Computed values

With RPBE, we obtain for LiY<sub>6</sub>Ag in P-6m2 a calculated band gap of 0.0 eV.
With r²SCAN, we obtain for ordered ZnS<sub>0.5</sub>Se<sub>0.5</sub> in Cm (+1% (100) biaxial strain) a hole mass (harmonic mean over directions) of 0.344 m_e.
With PET-OMat-S (machine-learned potential), we obtain for Ti<sub>2</sub>CuAl in Cmmm (under uniaxial strain of +2.4% in the [100] direction) an energy relative to the unstrained cell of 0.973 meV/atom and a uniaxial stress, positive in tension of 0.904 GPa.
Calculations on zinc silicon nitride (ZnSiN<sub>2</sub>) in R3m (-1% (0001) biaxial strain) with PBE (remark: doubtful) yield a mean electronic relative permittivity of 6.062.
Calculations on MgAl<sub>2</sub>N<sub>2</sub> in R-3m with MACE-MPA-0 (machine-learned potential) (remark: without LO-TO splitting) yield a highest zone-center phonon of 634 cm⁻¹.
Calculations on YSn<sub>2</sub>Pb in P4/mmm with PBEsol (remark: doubtful: it includes the strain energy of another functional's geometry) yield a formation energy of -0.4 eV per atom.
Calculations on YHfRu<sub>2</sub> in P4/mmm (-1.2% (001) biaxial strain) with PBE yield a lattice constant a of 3.264 Å, a lattice constant c of 6.778 Å, a density of 10.80 g/cm³, a mean distance to the nearest neighbour of 2.825 Å, a shortest distance from Y to its first shell of neighbours of 2.945 Å and a longest distance from Y to its first shell of neighbours of 3.389 Å.
With PBE+D4, we obtain for ordered GaTe<sub>0.25</sub>Se<sub>0.5</sub>S<sub>0.25</sub> in P3m1 (P3m1 ordering, 12% unlike pairs) a calculated band gap of 0.4 eV.